{"formula": "MoZn7", "sg": "#225", "xc": "r²SCAN+SOC", "remark": "The undoped crystal's own electrons and holes change the coefficient by 10 μV/K or more up to 10²¹ per cm³ at 300 K, up to 10²¹ at 600 K and up to 10²¹ at 900 K, and the second set's often at heavier doping and lower temperature too. Those values hang on the overlap, and on giving electrons and holes the same relaxation time. HSE06 gives these bands no gap", "intrinsic thermopower at 300 K with a scattering rate proportional to the density of states [μV K⁻¹]": 9, "intrinsic thermopower at 600 K with a scattering rate proportional to the density of states [μV K⁻¹]": 16, "intrinsic thermopower at 900 K with a scattering rate proportional to the density of states [μV K⁻¹]": 15}
{"formula": "SmBi2O4I", "sg": "P4/mmm", "case": "at 300 K", "xc": "r2SCAN meta-GGA", "50% thermal conductivity accumulation frequency at 100 nm grain size [cm-1]": 71, "90% thermal conductivity accumulation frequency at 100 nm grain size [cm-1]": 295}
{"formula": "Ag2BeSnS4", "sg": "#82", "xc": "HSE06 hybrid DFT", "ion-clamped dielectric constant": 6.07, "refractive index": 2.46, "birefringence δ": 0.036, "reflectance in the transparent region below the gap": 0.179, "electronic polarizability volume [Å³ per formula unit]": 25.5}
{"formula": "ZnInGaTe4", "sg": "#82", "case": "for T = 300 K", "xc": "r²SCAN+rVV10", "κ_ph [W/(m K)]": 4.3, "κ_lat without phonon-isotope scattering [W/(m K)]": 4.4, "lattice thermal conductivity including grain-boundary scattering (100 nm grains) [W/(m K)]": 2.5, "lattice contribution to the thermal diffusivity [mm²/s]": 3.4, "isochoric volumetric heat capacity [MJ/(m³ K)]": 1.27, "anharmonic phonon line width in % of frequency (heat-capacity-weighted average)": 0.95}